{"formula": "MgS6V2", "sg": "C2/m", "case": "+3% biaxial strain in the (001) plane", "xc": "PBEsol", "strain energy per atom [meV/atom]": 7.050, "mean in-plane stress σ∥ (positive = tensile) [GPa]": 1.624}
{"formula": "GeO7Sc2Si", "sg": "Cm", "case": "-2.25% biaxial strain in the (001) plane", "xc": "PET-OMat-S (machine-learned potential)", "strain energy per atom [meV/atom]": 7.153, "mean in-plane stress σ∥ (positive = tensile) [GPa]": -4.153}
{"formula": "Al2As4In4NSb", "sg": "Pm", "case": "+1.5% uniaxial strain along [100], other dimensions held", "xc": "HSE06", "strain energy per atom [meV/atom]": 1.983, "uniaxial stress (tension positive) [GPa]": 1.664}
{"formula": "CdZn3Se4", "sg": "R3m", "case": "+1.2% biaxial strain in the (11-20) plane", "xc": "PET-OMAD-S (machine-learned potential)", "strain energy per atom [meV/atom]": 2.232, "mean in-plane stress σ∥ (positive = tensile) [GPa]": 1.250}
{"formula": "MgCdPt2In2", "sg": "P-4m2", "case": "+2% biaxial strain in the (001) plane", "xc": "r²SCAN", "remark": "doubtful", "strain energy per atom [meV/atom]": 6.237}
{"formula": "BrCl5Cs2Ge", "sg": "I4mm", "case": "+1.6% uniaxial strain along [110]", "xc": "PBEsol+D3", "strain energy per atom [meV/atom]": 0.447, "uniaxial stress (tension positive) [GPa]": 0.313}
{"formula": "Sn7Se5Te2", "sg": "R-3m", "case": "+4.5% shear strain between [11-20] and [0001]", "xc": "HSE06", "strain energy per atom [meV/atom]": 8.690, "τ_shear [GPa]": 2.150}
{"formula": "FH2K2Rb", "sg": "I4/mmm", "case": "+1.5% biaxial strain in the (001) plane", "xc": "PBEsol", "strain energy per atom [meV/atom]": 1.352, "mean in-plane stress σ∥ (positive = tensile) [GPa]": 0.633}